With rev-vdW-DF2, we obtain for Rh3In4 (R-3m) (remark: doubtful: it includes the strain energy of another functional's geometry) a formation energy of -0.31 eV/atom.

Calculations on AgCuTl$_2$S$_4$ (I$\bar{4}$2m) with DFT (LDA) (remark: without LO-TO splitting) yield a highest phonon wavenumber at q = 0 (without LO–TO splitting) of 301 1/cm.

Calculations on Ti$_3$WRu$_2$ (P4/mmm) with PET-MAD-S 1.6 (machine-learned potential) yield a formation energy of -0.56 eV/atom.

Calculations on K2InLiTeSe (I212121) (on the lattice of K2NaLiTeSe) with DFT-PBEsol (remark: without LO-TO splitting) yield a highest phonon wavenumber at q = 0 (without LO–TO splitting) of 305 1/cm.